At the r2SCAN level, Rh4AuMg3 (I41/amd, No. 141) (at 7.5 GPa) shows a volume of 14.3 A^3/atom.
At the PET-OMat-S (machine-learned potential) level, Sc3Te2Se2 (C2/m, No. 12) shows a lowest optical phonon frequency at Γ (imaginary shown as negative) of 66.68 1/cm.
According to PBEsol, Cd6SSeTe4 (Cm, No. 8) has a theoretical minimum vertical band gap of 0.730 eV.
According to OFR2, Ti3Ir2NiGa2Si (Amm2, No. 38) (remark: doubtful: it includes the strain energy of another functional's geometry) has a heat of formation of -0.80 eV atom⁻¹.
According to PBEsol, MgPb3Se2Te2 (Cmm2) has a volume of 30.2 A^3/atom.
At the r2SCAN level, HfCuIr2Co2Al2 (P-4m2, No. 115) (+1.5% biaxial strain in the (001) plane) shows a volume of 13.6 A^3/atom.
At the PBEsol level, LiZrCoSi (P4/nmm, No. 129) shows a net spin moment of 0.13 Bohr magnetons per atom.
According to PBEsol, Sc4TaCd5 (P4/mmm, No. 123) (remark: without LO-TO splitting) has a top zone-centre optical mode of 202 1/cm.
According to PET-OMat-S (machine-learned potential), W2IrCo2Si4 (P3m1) has a bulk modulus B_0 of 184 GPa.
At the TPSS level, silver aluminate (AgAlO2) (P63/mmc, No. 194) (-1.2% biaxial strain in the (11-20) plane) shows a strong-absorption onset (α = 10 μm⁻¹) of 2.964 eV, a reflectance (589 nm) of 20.57 %, a real part of the complex refractive index at 589 nm of 2.660, an extinction coefficient at 589 nm of 0.000, a real part of the complex refractive index at 193 nm of 0.907 and an extinction coefficient at 193 nm of 0.916.
At the r2SCAN level, Hg4MgSe2Te3 (R3m, No. 160) shows a heat of formation of -0.41 eV atom⁻¹.
At the EV93 level, C8H6N2O2Se4 (P-1, No. 2) shows a theoretical band gap of 0.76 eV.
According to r2SCAN, Ta2Zn (Fmmm, No. 69) has a longest Ta–X distance (X = first-shell neighbor) of 3.564 Å.
According to r²SCAN+D3(BJ), ordered HgSe0.75S0.25 (Cm, No. 8) has a theoretical band gap of 1.26 eV.
At the r²SCAN+rVV10 level, C10O10Tc2 (C2/c, No. 15) (remark: doubtful) shows an electron band mass of 2.27 m0.
At the HSE06+BSE level, TeSe3O8 (Pm) (+2% uniaxial strain along [010], other dimensions held) shows an E_b^exc of the direct-exciton ground state of 0.766 eV, a lowest dipole-allowed exciton energy of 4.118 eV, a strong-absorption onset (α = 10 μm⁻¹) of 4.017 eV, a reflectance (589 nm) of 15.30 % and a real part of the complex refractive index at 589 nm of 2.285.
At the r²SCAN+SOC level, BaSrHfS4 (Cmmm) (+1% biaxial strain in the (001) plane) shows a volume of 27.0 A^3/atom.
According to r2SCAN, Pb2Cd4Se3Te3 (Cm) has an electron band mass of 0.37 m0.
At the rev-vdW-DF2 level, PdNb2Se6 (C2/m, No. 12) (+1.5% biaxial strain in the (100) plane, other dimensions held) shows a DOS within ~0.2 eV of E_F of 0.566 states/eV per atom, a ΔE vs. the undeformed cell of 3.179 meV/atom and a mean biaxial stress (tension positive) of 1.655 GPa.
According to r2SCAN, VMo2S4 (C2/m) has a net spin moment of 0.37 Bohr magnetons per atom.
According to PBEsol, LiNbIrGa (F-43m, No. 216) has a c44 of 131.3 GPa, a VRH Poisson's ratio of 0.294, a longitudinal wave velocity of the polycrystalline aggregate of 5.364 km s⁻¹, a transverse wave speed c_T in a polycrystalline solid of 2.898 km s⁻¹ and a Debye temperature Θ_D from the average sound velocity of 397.6 K.
At the PBEsol level, VFeCoGa (F-43m, No. 216) (+1.6% uniaxial strain along [001], other dimensions held) shows a mean nearest-neighbour distance of 2.466 Å, a shortest V–neighbor distance in the first coordination shell of 2.466 Å and a longest V–X distance (X = first-shell neighbor) of 2.466 Å.
At the SOGGA level, Bi2AsSe2 (C2/m, No. 12) (on the lattice of Sb2AsSe2) shows a DOS within ~0.2 eV of E_F of 0.090 states/eV per atom.
At the r²SCAN+D3(BJ) level, C4H5BrN2O (P-1, No. 2) (at 2 GPa) (remark: without LO-TO splitting) shows a top zone-centre optical mode of 3631 1/cm.
At the PET-OMat-S (machine-learned potential) level, CoNiAl2 (Pmma) shows a Hill shear modulus of 48.52 GPa, an E_Hill of 132.5 GPa, a VRH Poisson's ratio of 0.366, a longitudinal wave velocity of the polycrystalline aggregate of 6.170 km s⁻¹, a transverse wave speed c_T in a polycrystalline solid of 2.839 km s⁻¹ and a Debye temperature Θ_D from the average sound velocity of 417.9 K.
According to HSE06, cadmium indate (CdIn2O4) (P-42m, No. 111) has a ρ_calc of 5.458 g/cc, a mean nearest-neighbour distance of 2.080 Å, an a-axis lattice constant of 4.875 Å, a c-axis lattice parameter of 5.199 Å and a mean In-site bond distance (CN = 4) of 2.060 Å. In experiments on CdIn2O4 (spinel, Fd-3m), the density is 6.92 g/cm³ (powder).
According to SCAN+rVV10, Al5Ga2P6As (R3m, No. 160) (at 4 GPa) has a theoretical minimum vertical band gap of 2.286 eV.
According to MGGAC, C18H16Cl2N4O2S2 (P-1, No. 2) has a theoretical band gap of 3.00 eV.
At the SevenNet-l3i5 (machine-learned potential) level, NiAgAl4 (P4/mmm, No. 123) shows a lowest optical phonon frequency at Γ (imaginary shown as negative) of 110.7 1/cm.
At the PBEsol level, BaScSiF (P4/nmm, No. 129) shows a theoretical minimum vertical band gap of 0.494 eV.
According to r2SCAN, Ti2SiGeO8 (Pmma, No. 51) has a heat of formation of -2.83 eV atom⁻¹.
According to HSE06, Ti4CrN4 (I4/m, No. 87) has a net spin moment of 0.24 Bohr magnetons per atom.